{"formula": "SrCu2B2O6", "sg": "I4/mcm", "case": "Al substituting for B (Al_{B}), 1/8 substitution", "xc": "r²SCAN", "remark": "not the ground state", "largest local spin magnetic moment μ_spin [Bohr magnetons]": 0.677}
{"formula": "MgO2", "sg": "Pa-3", "case": "Mo substituting for Mg, 1 in 16", "xc": "HSE", "cell parameter a [Å]": 4.849, "doped-site bond distance d_avg, averaged over the 6 nearest neighbours [Å]": 2.033, "ΔV_atom/V_atom [%]": 0.946}
{"formula": "Mg2CdZn3S6", "sg": "Cm", "case": "neutral interstitial Cd (Cd_{i}), 24-atom host supercell", "xc": "mTASK", "calculated largest eigenvalue gap in the neighborhood of the Fermi level [eV]": 1.790, "calculated E_gap (HOMO-LUMO) [eV]": 1.657}
{"formula": "LaY4In5", "sg": "P4/mmm", "case": "Hf substituting for Y (Hf_{Y}) (site 1 of 2), 1/16 substitution", "xc": "r²SCAN", "substitution energy E_sub [eV]": 1.38}
{"formula": "K2CuCoH6", "sg": "P-3m1", "case": "(11-20) slab, t_film = 11.1 Å", "xc": "GGA-PBEsol", "surface energy per unit area [J m⁻²]": 0.39}
{"formula": "W5Mo4", "sg": "I4/mmm", "xc": "r²SCAN", "cell parameter a [Å]": 9.493, "c-axis lattice parameter [Å]": 3.166, "theoretical density [g/cm^3]": 15.17, "mean nearest-neighbor separation [Å]": 2.739, "average distance from Mo to its 8 nearest neighbors [Å]": 2.740}
{"formula": "Co5Cu2", "sg": "R-3m", "xc": "r2SCAN+rVV10", "remark": "doubtful: it includes the strain energy of another functional's geometry", "E_form [eV per atom]": 0.06}
{"formula": "CdZn7SeTe7", "sg": "Pm", "case": "neutral Zn interstitial, 32-atom cell, from the pure elements", "xc": "HSE", "remark": "doubtful: it includes the strain energy of another functional's geometry", "defect formation energy [eV]": 2.27}
{"formula": "MoFePtNi", "sg": "I-4m2", "case": "(100) surface, 7.2 Å film", "xc": "BEEF-vdW", "remark": "doubtful", "DOS within ~0.2 eV of E_F [states/eV per atom]": 1.071, "spin polarization around the Fermi energy [%]": -16.23, "largest local spin magnetic moment μ_spin [Bohr magnetons]": 2.804}
{"formula": "Sr2Cu4GeP3", "sg": "P-4m2", "case": "Sb substituting for P (Sb_{P}) (4-fold site), 1/12 substitution", "xc": "PET-OMat-S (machine-learned potential)", "substitution energy E_sub [eV]": 0.26}
{"formula": "Au2InSn3", "sg": "P-6m2", "case": "Zn substituting for Au (Zn_{Au}) (next to 1 Au, 1 In and 6 Sn), 1/12 substitution", "xc": "r²SCAN", "remark": "doubtful", "substitution energy E_sub [eV]": 0.32}
{"formula": "iron(II,III) oxide (Fe3O4)", "sg": "I41/amd", "case": "P substituting for O (P_{O}), 1/16 substitution", "xc": "HISS", "net spin magnetic moment per cell [Bohr magnetons]": 47, "largest local spin magnetic moment μ_spin [Bohr magnetons]": 4.246}
{"formula": "KLiCu2Cl4", "sg": "I222", "case": "(001) slab, t_film = 8.0 Å", "xc": "GGA-PBEsol", "calculated bandgap [eV]": 2.54}
{"formula": "Sc4Sb3Se", "sg": "Cmmm", "case": "Nb substituting for Sb (site 1 of 2), 1 in 12", "xc": "GGA-PBEsol", "substitution energy E_sub [eV]": 4.34}
{"formula": "Y2Pt3PdGa4", "sg": "C222", "case": "Al substituting for Ga (Al_{Ga}) (site 2 of 3), 1/12 substitution", "xc": "GGA-PBEsol", "DOS within ~0.4 eV of E_F [states/eV per atom]": 0.537}
{"formula": "Pb3SeTe2", "sg": "Pmmn", "case": "(010) slab, t_film = 12.7 Å", "xc": "HSE12", "VBM depth below vacuum [eV]": 4.90}
{"formula": "AgZn2AlTe4", "sg": "I-42m", "xc": "GW (G0W0@r2SCAN)", "calculated largest eigenvalue gap in the neighborhood of the Fermi level [eV]": 2.040, "calculated E_gap (HOMO-LUMO) [eV]": 2.040}
{"formula": "Bi5SbSe2Te7", "sg": "P1", "case": "Br substituting for Se (next to 6 Bi), 1 in 4", "xc": "r2SCAN+D3(BJ)+SOC", "remark": "doubtful: it includes the strain energy of another functional's geometry", "substitution energy E_sub [eV]": -0.45}
{"formula": "Ti3CrN4", "sg": "Pmmm", "case": "neutral H interstitial, 32-atom cell", "xc": "HSE", "largest local spin magnetic moment μ_spin [Bohr magnetons]": 2.381}
{"formula": "chalcopyrite silver indium selenide", "case": "(110) slab, t_film = 6.4 Å", "xc": "LDA", "remark": "doubtful: it includes the strain energy of another functional's geometry", "surface energy per unit area [J m⁻²]": 0.41}
{"formula": "Ga3N2P", "sg": "Cmc21", "case": "(110) surface, 10.2 Å film", "xc": "TASK", "calculated lowest direct bandgap [eV]": 2.860}
{"formula": "V2Pt3Se5Te5", "sg": "P1", "case": "neutral Pt monovacancy (v_{Pt}) (site 1 of 3), 30-atom simulation cell, with respect to the elemental phases", "xc": "r2SCAN+D3(BJ)", "defect formation energy [eV]": 2.00}
{"formula": "TaWMoSi6", "sg": "I4mm", "xc": "MS-B86bl", "remark": "doubtful: it includes the strain energy of another functional's geometry", "E_form [eV per atom]": -0.37}
{"formula": "Fe2Rh8PtAuGa4", "sg": "I4/mmm", "xc": "GGA-PBEsol", "DOS within ~0.4 eV of E_F [states/eV per atom]": 0.803, "spin polarization around the Fermi energy [%]": 7.11, "G_H [GPa]": 73.39, "VRH-averaged elastic modulus E [GPa]": 198.6, "highest Γ-point phonon frequency of the simulation cell [1/cm]": 260.4, "largest local spin magnetic moment μ_spin [Bohr magnetons]": 3.056}
{"formula": "Na2PSe3", "sg": "Cmce", "xc": "HSE", "remark": "doubtful: it includes the strain energy of another functional's geometry", "E_form [eV per atom]": -0.81}
{"formula": "Ba2FeNbO6", "sg": "Fm-3m", "xc": "SCAN0", "remark": "not the ground state", "net magnetization [μ_B/atom]": 0.50}
{"formula": "Mo2Ir3Rh3", "sg": "P-6m2", "case": "neutral Mo monovacancy (V_{Mo}) (site 2 of 2), 24-atom simulation cell, with respect to the elemental phases", "xc": "GGA-PBEsol", "defect formation energy [eV]": 2.84}
{"formula": "TaW3S4Se4", "sg": "Pm", "case": "Nb substituting for W (Nb_{W}) (site 3 of 3), 1/6 substitution", "xc": "r2SCAN+D3(BJ)", "substitution energy E_sub [eV]": -0.97}
{"formula": "ScHfIr2", "sg": "I4/mmm", "xc": "GGA-PBEsol", "θ_D^el [K]": 288.6}
{"formula": "trigonal lithium niobate", "case": "Re substituting for Nb (Re_{Nb}), 1/8 substitution", "xc": "DSH", "calculated E_gap (HOMO-LUMO) [eV]": 2.236, "net spin magnetic moment per cell [Bohr magnetons]": 2, "largest local spin magnetic moment μ_spin [Bohr magnetons]": 1.121}
{"formula": "CsKTeCl4I2", "sg": "I-4m2", "xc": "HSE", "median optical excitation energy [eV]": 5.488}
{"formula": "Sr2Ca2Mg", "sg": "I4/mmm", "case": "(110) slab, t_film = 14.7 Å", "xc": "HSE", "calculated bandgap [eV]": 0.00}